Simulation summary

| compound | symmetry | system | theory | result |
|---|---|---|---|---|
| Mg2CuAlSe4 | I-42m | -3% biaxial strain in the (100) plane | PET-OMAD-S (machine-learned potential) | softest optical mode frequency at q = 0 (negative if unstable) 54.46 cm⁻¹ |
| BaPt4Cd | F-43m, No. 216 | +2% biaxial strain parallel to (001), zero out-of-plane strain | r2SCAN | softest optical mode frequency at q = 0 (negative if unstable) 46.82 cm⁻¹ |
| MnHfN2 | P3m1, No. 156 | - | SevenNet-0 (machine-learned potential) | softest optical mode frequency at q = 0 (negative if unstable) 101.4 cm⁻¹ |
| CaNi2P2 | I4/mmm | - | PBEsol+SOC | mean density of states in a window of roughly ±0.4 eV centred on E_F 0.496 states/eV per atom |
| MgZnCd2TeSe3 | Cm | - | PBEsol | E_f -0.65 eV per atom |
| Ba3S2Te | P-3m1, No. 164 | - | AM05 | softest optical mode frequency at q = 0 (negative if unstable) 56.65 cm⁻¹ |
| Ta4N2PAs | P-6m2 | - | PBEsol | mean density of states in a window of roughly ±0.2 eV centred on E_F 0.485 states/eV per atom; polycrystalline shear modulus in the Voigt-Reuss-Hill approximation 93.18 GPa; VRH Young's modulus 247.6 GPa; second-order elastic constant C11 322.8 GPa; second-order elastic constant C12 154.9 GPa; second-order elastic constant C13 214.3 GPa |
| V4ZrS5Se5 | P3m1, No. 156 | - | MS-PBEl | total magnetic moment per atom 0.28 μ_B/atom |
| LiAu5Al | P4/mmm | - | r2SCAN | theoretical band gap E_g 0.00 eV |
| Zr3GeO8 | I-42m, No. 121 | -2% isotropic strain within the (110) plane | LDA | theoretical band gap E_g 3.79 eV |
| KCdF2Br | P4/mmm, No. 123 | - | r2SCANh | atomic volume 21.7 Å3/atom |
| VRu2Cd | Fm-3m, No. 225 | under an applied pressure of 10 GPa | r2SCAN | atomic volume 14.1 Å3/atom |